DFT results

With r2SCAN, we obtain for a (010)-oriented AlGa7O12 surface in No. 2 (terminated by O over Ga, O and Ga, from the bulk band edges) a CBM depth below vacuum of 4.62 eV. With r2SCAN+rVV10, we obtain for HfRhTe4 in No. 10 an out-of-plane distance between a layer's outermost nuclei of 3.59 Å, a centre-to-centre layer separation in the crystal of 6.85 Å and a closest atomic contact between neighboring layers of 4.04 Å.